First-principles data

crystal & symmetry & system & method & remark & result \\
\hline
AgBS2 & Cc & at 4 gigapascals & GGA-PBEsol & doubtful & average ε∞ 8.327; zero-frequency electronic refractive index (directional average) 2.886 \\
AcLaTl2Se2S2 & P2/m & - & HSE06 & - & calculated energy band gap 2.57 eV \\
NbIrGa & P-62m & - & SG4 & - & V/N 15.2 Å3/atom \\
TiMnRhGe & F-43m & (001) biaxial strain, ε = +1.6% & r²SCAN & - & lowest optical phonon frequency at Γ (imaginary shown as negative) 202.6 cm⁻¹ \\
Ag2InGaSe2Te2 & C2 & +1% biaxial strain in the (001) plane & PET-OMAD-S+D3(BJ) (machine-learned potential) & - & lowest optical phonon frequency at Γ (imaginary shown as negative) 12.39 cm⁻¹ \\
ThCr2Si2-type SrCo2Si2 & I4/mmm & (001) biaxial strain, ε = +0.5% & HSE06 & - & DOS near EF (about ±0.2 eV) 0.203 states/eV per atom; strain energy per atom 0.535 meV per atom; average in-plane normal stress (+ tensile, − compressive) 1.153 GPa \\
NbCuZn & P-6m2 & - & GGA-PBEsol & - & C13 110.3 GPa; C33 236.0 GPa; C44 56.00 GPa; Drude plasma energy ħω_p averaged over directions 4.626 eV; ωp (basal plane) 3.255 eV; intraband plasma frequency ωp (E ∥ c) 6.559 eV \\
Cs2MgI3Cl & Immm & - & r²SCAN & - & E_form -1.83 eV per atom \\
Rb4AgH5 & R-3m & - & GW (G0W0@r2SCAN) & - & calculated direct gap Eg,dir 3.029 eV \\
Cu2CdSnS2Te2 & C2 & - & MACE-MPA-0 (machine-learned potential) & - & Voigt–Reuss–Hill shear modulus 16.52 GPa; Young's modulus (Voigt–Reuss–Hill average) 44.33 GPa; maximum phonon frequency at Γ (simulation cell) 273.8 cm⁻¹; Hill-averaged Poisson ratio 0.341; vL (polycrystal) 3.568 km s⁻¹; transverse sound velocity vt of the polycrystalline aggregate 1.752 km s⁻¹ \\
MgZnS2 & I41/amd & - & DD-r2SCANH & - & calculated energy band gap 2.27 eV \\
NiAgIn4 & P4/mmm & - & BLYP & - & C33 62.35 GPa; C44 15.45 GPa; Hill-averaged Poisson ratio 0.315; vL (polycrystal) 3.026 km s⁻¹; transverse sound velocity vt of the polycrystalline aggregate 1.573 km s⁻¹; Debye characteristic temperature from elastic data 179.0 K \\